Simulation summary

According to HSE06 on r2SCAN geometries, an O atom (bonded to 3 In and 1 Ga at 1.86 to 2.30 Å) in amorphous InGaO_x (In/Ga = 3/1) (quenched, defect-free, sample ID 4) (remark: such values missed their lab check; a learned potential made the glass) has a ¹⁷O quadrupolar coupling constant C_Q of -2.30 MHz.
At the r2SCAN with semicore states level, an O atom (bonded to 3 Ga at 1.83 to 1.93 Å) in amorphous Ga2O3 (defect-free, quenched sample 1) (remark: such values missed their lab check; a learned potential made the glass) shows a ¹⁷O quadrupolar coupling constant C_Q of 5.74 MHz.
According to DD-r2SCAN, the (F_O + F_O) complex in low quartz (SiO2) (lowest-energy configuration for each charge state) (remark: the pair may not be bound; its two charges lie on unlike sites or axes; not checked against measurements) has a (2+/0) thermodynamic transition level above the valence band edge of 5.19 eV, a ∂(ε(+2/0) − E_VBM)/∂P of 72 meV/GPa and a pressure derivative of the (+2/0) level depth below the conduction-band minimum of 57 meV/GPa.
At the DFT-r2SCAN level, InPdLu (P-62m) (r2SCAN-optimized geometry) shows a ρ₀λ product along a (constant mean free path approximation) of 22.7 ×10⁻¹⁶ Ω m², a ρ₀λ product along c (constant mean free path approximation) of 9.12 ×10⁻¹⁶ Ω m² and a product of bulk resistivity and electron mean free path ρ0λ (constant λ, conductivity averaged over directions) of 15.2 ×10⁻¹⁶ Ω m².
According to ωB97M-V/SMD//B3LYP-D4, the aqueous InCl2(H2O)-SbH2 + H3PO4 reaction (In–Sb cleavage, InSb cluster model) (3 additional explicit H₂O, etchant at 1 mol L⁻¹, path starting with binding of the new group at the metal center) (remark: this method missed its lab check; the metal has fewer neighbors than in many solids, so may react far more easily than its film; the metal may hold too few waters; ωB97M-V's barriers on metals are below measured ones) has a ΔG‡ at 25 °C (maximum rise in G from the reactants or any prior minimum) of 100.0 kJ mol⁻¹ and a common logarithm of the transition-state theory (TST) rate per bond per second in 1 molar etchant at 25 °C of -4.7.
At the binary-encounter-Bethe (BEB) theory on Hartree-Fock orbitals with an ωB97M-V threshold level, gaseous c-C4H8 (name: cyclobutane) (remark: not checked against measurements) shows a total electron-impact ionization cross section at 100 eV of 10.2 Å², a total electron-impact ionization cross section at 200 eV of 8.09 Å², a total electron-impact ionization cross section at 500 eV of 4.72 Å² and a total electron-impact ionization cross section at 1000 eV of 2.85 Å².
At the ωB97M-V//ωB97X-D3(BJ) level, the gas-phase ligand exchange CuCl + SiH2Cl2 → CuH + SiHCl3 shows a κ_Eck at 100 °C for the highest-lying TS of 1, a κ_Eck at 200 °C for the highest-lying TS of 1, a κ_Eck at 300 °C for the highest-lying TS of 1 and a κ_Eck at 400 °C for the highest-lying TS of 1.
According to r2SCAN with HSE06 band edges, the Mn_Ge defect in zinc-blende GeSi (F-43m) (dopant-favourable growth limit, (Δμ_Mn, Δμ_Ge) = (-0.83, 0) eV with respect to the elements) (remark: not checked against measurements) has a defect formation energy at the valence band maximum (q = +1) of 2.58 eV, a defect formation energy at the valence band maximum (q = 0) of 2.63 eV, a defect formation energy at the valence band maximum (q = -1) of 3.20 eV, a defect formation energy at the valence band maximum (q = -2) of 4.22 eV and a formation energy (EF = Eg/2) of 2.63 eV.
At the DFT-HSE06 level, O on N's site next to a vacancy of N in wurtzite AlN (P63mc) (charge +1, spin 1/2, about Cs symmetry, nucleus: O with 4 Al at 1.90 to 1.99 Å, part of the defect, 1.99 Å from the atom with the most spin) shows a ¹⁷O A_iso of -106 MHz, an electron–nuclear dipolar coupling constant T for ¹⁷O (A∥ = A_iso + 2T) of -7.78 MHz, a ¹⁷O CQ of 0.79 MHz, an electric field gradient asymmetry parameter of 0.37, an atomic spin population (Voronoi partitioning) of 0.070 electrons and a s-orbital spin population in the atom's PAW sphere of 0.011 electrons.
At the transition-state theory on r2SCAN+rVV10 (no better than guessing on published processes) level, the initial uptake of bis(acetylacetonato)dicarbonylruthenium after the inhibitor (dimethylamino)trimethylsilane (100 Pa; a layer with a one-molecule gap in each cell wherever it stays) on bare Ru(0001) versus amorphous SiO2 with 4.1 OH per nm² (precursor at 10 Pa) (remark: this method missed its lab check on sticking probabilities; first steps on ideal surfaces, not a film's selectivity; one patch of a glass that a learned potential made; the slab has a lower form; this approach missed its lab check on selectivity; uptake on Ru(0001) may be too high; uptake on SiO2 is rough) shows a lg of the substrate-to-substrate uptake rate ratio, Ru(0001) divided by SiO2, T = 150 °C of 17.7 and a lg of the substrate-to-substrate uptake rate ratio, Ru(0001) divided by SiO2, T = 250 °C of 15.8.
According to DFT-r2SCAN, a Zn atom (bonded to 4 O; to 5 O without the defect; 3.18 Å from the defect) at interstitial H (charge -1; as H on metal; nearest metals Zn at 1.6 Å, Zn at 1.9 Å, In at 2.7 Å, Zn at 2.9 Å and Zn at 2.9 Å) in amorphous InZnO_x (In/Zn = 1/3) (remark: not checked against measurements; a learned potential made the glass; usually not the lowest form at this charge; includes a lasting rearrangement of the glass; without the cell's charged background, about 0.2 eV higher per unit of positive charge; with the core hole its sign may differ) has an initial-state Zn 1s core-level binding energy shift relative to the Zn average in the defect-free film of -0.20 eV and a Zn 1s binding energy shift in the initial-state approximation, relative to the same atom without the defect of 0.08 eV.
According to r2SCAN on r2SCAN+rVV10 geometries, paired Y_Hf and V_O at the 180° DW on (100) in o-HfO2 (Pca2_1) (with tetragonal displacements continuing across the wall and no slip of the polar layers, defect associate of charge +1 occupying (0, 0, 0) and (0.25, -0.25, -0.25) in reduced coordinates of the nonpolar parent, 3-fold coordinated oxygen site, 51 Å² of wall per associate) (remark: not checked against measurements; the wall slides freely from some places; the fixed cell favours places midway through a step; the wall is held partway through a step, so it depends on the defects' spacing; uncorrected for its images' field, which can attract the wall) has a defect binding energy at the domain wall, where positive values favour binding of 0.420 eV.
At the DFT-r2SCAN level, InP:S (F-43m, N_S = 3.1×10²⁰ cm⁻³, 1.56% of P sites) (periodic impurity array (q = 0), undoped r2SCAN+rVV10 latt. params., w/o SOC) (remark: not checked against measurements) shows a doping-induced valence band edge shift (aligned at the host cores) of -0.029 eV, a valence-band-edge spectral weight after doping of 98 %, a S-projected weight of the valence-band edge of 0.4 %, a shift of the conduction band minimum on doping, referenced to the host atomic cores of -0.066 eV, a spectral weight PKm(k) of the conduction band edge state of 97 % and a proportion of the CBM wavefunction residing on S of 1.2 %.
According to r2SCAN + dilute-defect thermodynamics, YSi (Cmcm) (Y-rich by 0.2 at.%) (remark: this method missed its lab check on diffusion in compounds; a lower path may exist) has an effective activation energy for diffusion via Si vacancies along the b axis at 300 °C (formation + migration) of 4.63 eV, an effective activation energy for diffusion via Y vacancies along the b axis at 300 °C (formation + migration) of 6.45 eV, an Arrhenius activation energy of Db for the Si antisite-vacancy pair at 300 °C, including defect formation and migration of 11.46 eV, an Arrhenius activation energy of Db for the Y antisite-vacancy pair at 300 °C, including defect formation and migration of 4.12 eV, an effective diffusion activation energy parallel to b at 300 °C, divacancy mechanism, including formation and migration terms of 5.47 eV and an Ea^eff (Si_i, b axis, 300 °C), formation + migration of 6.16 eV.
According to DFT-HSE06, Be,O-codoped wurtzite Al0.67Sc0.33N with 8.33% of the cation sites occupied by Be and 8.33% of the anion sites by O (zero stress, single Al28Sc16Be4N44O4 SQS, monodomain state) (remark: the same calculation in r2SCAN+rVV10 missed its lab check; uncertain, as one strain is very soft; functionals disagree widely) has a piezoelectric tensor component d33 of 21.9 pm/V.
At the PBEsol + Landauer transport level, a C11b MoSi2 bicrystal with Ni-for-Si substitution at its (112)[1-10] symmetric tilt boundary (1.22 at/nm² of solute) (remark: the same calculation in r2SCAN missed its lab check on pure metals' clean boundaries; may not be converged; sensitive to the cell, as the crystal has few channels) shows a segregation-induced change in GB specific resistance of 20.8 fΩ m², a RA of 34.5 fΩ m², an average reflection probability R of 83.3 % and a Landauer conductance per unit area of 0.02414 ×10¹⁵ S/m².